MoO2Cl2/β-Mo2N(001) (clean surface), adsorbed as the whole molecule, 0.69 per square nanometre by r²SCAN+rVV10 (remark: this method missed its lab check; the surface is metastable, as it has a lower form) => adsorption energy (negative if bound) -5.77 eV
a-InZnO (In:Zn = 1:5), O atom (of those within 4 Å) whose 1s level changes most at an O vacancy (charge 0) by HSE06 ΔSCF on r²SCAN geometries (remark: not checked against measurements; a learned potential made the glass; some sites may ionize in a larger cell) => core-level O 1s binding-energy shift (relative to its element's mean in the defect-free film, mean over 8 sites) 0.10 eV, core-level O 1s binding-energy shift (relative to its element's mean in the defect-free film, lowest of 8 sites) -0.56 eV, core-level O 1s binding-energy shift (relative to its element's mean in the defect-free film, highest of 8 sites) 0.55 eV, scatter (1σ) of the core-level O 1s binding-energy shift (over 8 sites) 0.32 eV, core-level O 1s binding-energy shift (relative to its element's mean in the defect-free film, mean over the 3 sites where it's bonded to 1 In and 3 Zn) 0.35 eV, core-level O 1s binding-energy shift (relative to its element's mean in the defect-free film, mean over the 3 sites where it's bonded to 4 Zn) 0.06 eV
Ni at the Σ7 [0001] symmetric tilt grain boundary with (21-30) boundary plane in hcp Ru, GB solute coverage = 1.64 atoms nm⁻² by DFT (PBEsol) (remark: the same calculation in r2SCAN missed its lab check) => segregation energy from its most stable site in bulk Ru (negative if bound) (most stable site) -0.59 eV
amorphous Ga-Zn oxide (Ga:Zn = 1:2), O atom (neighbours Ga at 1.82 Å (which has 3 O), Zn at 1.92 Å (4 O), Zn at 2.04 Å (5 O); 2.93 Å from the defect) at an O vacancy (charge +1; the missing O was bonded to 2 Ga and 2 Zn; nearest metals Zn at 1.7 Å, Ga at 1.8 Å, Ga at 2.2 Å, Zn at 2.9 Å and Ga at 3.6 Å) by LAK on r²SCAN geometries (remark: a learned potential made the glass; this form is never the stable one in HSE06) => net s spin on the atom (in its PAW sphere) 0.005 electrons, net p spin on the atom (in its PAW sphere) 0.070 electrons